Calculated properties

At the DFT (LDA) level, Al3B3N5Sb (Cm, monoclinic) shows a D(E) averaged from about 0.4 eV below to about 0.4 eV above EF of 0.167 states/eV per atom.
At the DFT-PBEsol level, Pd2Sn (Cmc21, orthorhombic) shows a D(E) averaged from about 0.4 eV below to about 0.4 eV above EF of 0.412 states/eV per atom, a modulus of rigidity (Hill average) of 39.81 GPa, an isotropic Young's modulus in the Voigt–Reuss–Hill (VRH) scheme of 109.8 GPa, a Poisson's ratio from the Hill-averaged bulk and shear moduli of 0.379, a speed of sound (longitudinal, polycrystalline) of 4.328 km s⁻¹ and a polycrystalline transverse sound velocity of 1.908 km s⁻¹.